First-principles data

When GaInZnSe₃Te (P1, #1) (50% unlike-species pairs, P1 ordering) is calculated with DFT-HSE06, the average volume per atom is 28.0 Å^3/atom.
We ran WC on VTiN₂ (C2/m, #12) (ε = +1.5% along [001], all other strain components zero) and found that its electronic density of states near the Fermi level (within about 0.2 eV) is 0.372 states/eV per atom, its strain-induced change in total energy is 3.118 meV atom⁻¹ and its tension-positive uniaxial stress is 7.325 GPa.